formula	space group	theory	width of hyperbolic range [eV]	mean interband ε2 from 800 to 2500 nm
Zr2V3Ru	R-3m	r²SCAN	0.00	51
MgZnGa	C2/m	r²SCAN	0.00	37